compound; symmetry; system; theory; closest separation of the As atom pair [Å]
Si9C8As; Cm; middle pair; r²SCAN; 4.442